compound & system & functional & remark & EFS^seg, bulk WSi2 interstitial site to TiN fracture surface (negative if bound) [eV] \\
\hline
interstitial B at the coincidence interface of tetragonal WSi2(110) with N-terminated TiN(111) & one solute atom per 0.71 nm², matched at 4:9 surface cells, rotated by 0.2°, TiN strained by 1.2% and 0.4% & r2SCAN & not checked against measurements; an idealized interface, with no sites tried inside the TiN; the fracture surfaces are metastable & -4.24 \\